According to r²SCAN+U, CuCr2O7 (Cmcm, No. 63) has a ΔH_f of -1.43 eV atom⁻¹. At the r²SCAN level, Sc2AlF9 (P-3m1) shows a ΔH_f of -4.12 eV atom⁻¹. According to VASP (PBEsol), 4H-SiC grown at T = 1800 °C with anion share 1 and doped with Al to 10^18.9 cm^-3 (remark: in holes, at the solubility limit) has a log₁₀(doping limit/cm⁻³) of 20.32. According to r²SCAN+D4, the CuNF(0001) surface (P-3m1, No. 164) has a surface energy per unit area of 0.14 J/m2. According to r²SCAN, RbNaMg2H6 (P4/mmm, No. 123) has a ΔH_f of -0.30 eV atom⁻¹. According to r²SCAN, CaBe2Ge2-type LaNi2As2 has a ΔH_f of -0.93 eV atom⁻¹. According to the study of a defect (r²SCAN, against HSE06's band edges), a N dopant on an O site (N_{O}) in Al4CO4 (Cmc2_1, No. 36) has a mid-gap defect formation energy in the most favourable chemical-potential limit of 2.30 eV. At the DFT code (PBEsol) level, Si: silicon with 1 C and 2 Si added, in charge state +2, structure a974c4 shows an energy relative to the initial configuration of -0.45 eV. According to r²SCAN+rVV10, YGaF6 (R-3, No. 148) has an average electron effective mass of 0.59 m_e. At the GGA-PBEsol level, SmNiGe (Pnma, No. 62) shows a cell volume per atom of 17.9 Å³/atom. According to GGA-PBE, the BaMgGe(001) surface (P4/nmm, No. 129) has an E_vac − E_F of 1.73 eV. According to GGA-PBE, Th2GeS (P4/nmm, No. 129) has a ΔH_f of -1.30 eV atom⁻¹.